Relaxed structures from a DFT study of the reaction Al(CH3)2Cl* → Al(CH3)Cl* + CH3* on Al/Sc-terminated Al3Sc(111) precovered with 3.0 (Cp) per nm²

They can include metastable forms and reference structures, such as a clean host or a free molecule. Learned potentials proposed many of the starting structures, and made any amorphous part.

A slab (Al84C30H30Sc28), relaxed in rev-vdW-DF2 with the first 56 atoms held:
172
Lattice="15.3199 0 0 -7.66 13.2674 0 0 0 25" pbc="T T F"
Sc 0 0 6
Al 7.66 0 6
Al 2.736 0.948 6
Al 10.396 0.948 6
Sc 5.471 1.895 6
Al 13.131 1.895 6
Al 0.547 2.843 6
Al 8.207 2.843 6
Al 3.283 3.791 6
Sc 10.943 3.791 6
Al -1.641 4.738 6
Al 6.019 4.738 6
Sc 1.094 5.686 6
Al 8.754 5.686 6
Al -3.83 6.634 6
Al 3.83 6.634 6
Al -1.094 7.581 6
Sc 6.566 7.581 6
Al 1.641 8.529 6
Al 9.301 8.529 6
Sc -3.283 9.477 6
Al 4.377 9.477 6
Al -0.547 10.424 6
Al 7.113 10.424 6
Al -5.471 11.372 6
Sc 2.189 11.372 6
Al -2.736 12.32 6
Al 4.924 12.32 6
Al 6.019 0.316 8.364
Al 13.678 0.316 8.364
Al 1.094 1.264 8.364
Sc 8.754 1.264 8.364
Al 3.83 2.211 8.364
Al 11.49 2.211 8.364
Sc -1.094 3.159 8.364
Al 6.566 3.159 8.364
Al 1.641 4.107 8.364
Al 9.301 4.107 8.364
Sc 4.377 5.054 8.364
Al 12.037 5.054 8.364
Al -0.547 6.002 8.364
Al 7.113 6.002 8.364
Al 2.189 6.95 8.364
Sc 9.848 6.95 8.364
Al -2.736 7.897 8.364
Al 4.924 7.897 8.364
Sc 0 8.845 8.364
Al 7.66 8.845 8.364
Al -4.924 9.793 8.364
Al 2.736 9.793 8.364
Al -2.189 10.74 8.364
Sc 5.471 10.74 8.364
Al 0.547 11.688 8.364
Al 8.207 11.688 8.364
Sc -4.377 12.636 8.364
Al 3.283 12.636 8.364
Sc 12.049 0.622 10.688
Sc 2.17 2.536 10.723
Al 4.904 3.505 10.742
Sc 7.643 4.423 10.703
Sc -2.175 6.332 10.673
Sc 3.272 8.212 10.701
Sc 8.764 10.088 10.734
Sc -1.082 12.035 10.73
Al 4.337 0.609 10.764
Al -0.568 1.579 10.825
Al 7.179 1.599 10.769
Al 12.559 3.498 10.78
Al -0.017 4.444 10.821
Al 2.715 5.366 10.807
Al 10.414 5.351 10.792
Al 5.482 6.327 10.802
Al 0.547 7.249 10.797
Al 8.2 7.231 10.819
Al -4.35 8.198 10.824
Al 6.019 9.14 10.811
Al -1.666 9.175 10.783
Al 1.097 10.138 10.799
Al -3.823 11.055 10.825
Al 3.8 11.052 10.788
Al 6.576 12.006 10.817
Al -6.044 12.972 10.792
Al 9.868 2.563 10.857
Al 1.665 12.976 10.855
Sc 5.476 1.913 13.044
Al 3.856 6.578 13.041
Al -1.097 7.636 13.048
Al 9.331 8.397 13.041
Al 1.569 8.551 13.032
Al -0.572 10.361 13.037
Al -5.473 11.484 13.046
Al 4.878 12.242 13.014
Al 7.655 0.134 13.148
Al 13.003 2.04 13.087
Al 0.439 2.88 13.054
Al 3.346 3.781 13.147
Al -1.752 4.707 13.137
Al 5.959 4.674 13.1
Al 8.911 5.568 13.105
Al 11.471 6.524 13.146
Al 4.397 9.506 13.098
Al 7.045 10.407 13.08
Al -2.76 12.421 13.144
Al 2.776 0.956 13.189
Al 10.41 1.088 13.167
Al 8.239 2.87 13.31
Sc 15.253 0.015 13.566
Sc 1.091 5.692 13.604
Sc 6.581 7.534 13.602
Sc -3.335 9.519 13.598
Sc 2.123 11.388 13.615
Sc 10.963 3.799 14.419
C 13.816 0.121 15.632
H 12.733 0.189 15.583
C -0.615 1.226 15.702
H -0.927 2.263 15.701
H 7.252 5.126 15.673
C 6.968 6.177 15.693
C -4.708 9.702 15.721
H 9.527 9.744 15.717
C -3.823 10.815 15.74
C 2.149 5.05 15.832
C 2.109 6.47 15.795
C 5.641 6.67 15.804
C 0.749 6.871 15.819
H 2.964 7.136 15.848
H 8.936 7.239 15.808
C 7.852 7.289 15.772
C -3.925 8.524 15.842
H 0.164 9.956 15.806
C 1.007 10.637 15.773
H 6.516 11.198 15.841
H -4.099 11.867 15.756
C 0.939 12.056 15.762
C 6.923 12.202 15.774
H 0.032 12.658 15.804
H 10.192 0.336 15.939
C 0.703 0.724 15.867
H 3.04 4.431 15.914
C 0.813 4.579 15.866
H -1.141 5.68 15.929
C -0.057 5.705 15.851
H 4.755 6.046 15.868
H -4.31 7.513 15.907
H 0.398 7.896 15.88
C 5.701 8.08 15.931
C 7.069 8.461 15.911
C -2.562 8.902 15.926
C -2.5 10.322 15.859
C 2.371 10.262 15.867
C 3.15 11.447 15.927
C -7.036 12.573 15.914
C 2.267 12.555 15.859
H 1.605 1.316 16.014
H 0.522 3.542 15.986
H 2.739 9.246 15.975
H -1.621 10.944 15.985
H -1.729 8.225 16.09
H 4.862 8.752 16.093
H 7.455 9.462 16.076
H 4.224 11.488 16.078
H -6.211 11.899 16.115
H 9.081 2.539 16.628
C 11.322 2.622 16.601
C 9.996 3.128 16.608
C 12.213 3.723 16.599
C 10.073 4.546 16.617
C 11.444 4.91 16.612
H 11.617 1.58 16.66
H -2.024 3.671 16.651
H 9.231 5.227 16.676
H 11.848 5.917 16.672
